Calculated properties

r2SCAN meta-GGA gives an O atom (bonded to 2 Ga and 1 Zn; to 1 In and 2 Ga without the defect; 2.89 Å from the defect) at interstitial H (charge -1; as a hydroxyl; nearest metals Zn at 2.5 Å, In at 2.5 Å, In at 2.6 Å, Zn at 2.6 Å and In at 3.6 Å) in low-density amorphous structure of InGaZnO<sub>4</sub> at 5.24 grams per cubic centimetre (remark: such values missed their lab check; a learned potential made the glass; metals trap two of the electrons, and in HSE06 such forms are almost never as stable as charge +1; includes a lasting rearrangement of the glass) a quadrupole coupling C_Q of ¹⁷O of 5.36 MHz and a field-gradient asymmetry η of 0.18.